Calculated properties

We ran rev-vdW-DF2 on Ir(EtCp)(chd) adsorbed on Ir(211) precovered with 5.5 H per nm² (1.82 nm² cell, chd: 1,3-cyclohexadiene) (remark: an adsorbate's ring lies on the surface, and has nearly left its metal) and found that its shortest Ir(adsorbate)–Ir(surface) bond length is 2.64 Å, its nearest-neighbour C_ads–Ir_surf distance is 2.12 Å, its length of the longest C-C bond within the adsorbed species is 1.53 Å and its longest iridium-carbon bond length in the adsorbate is 2.27 Å.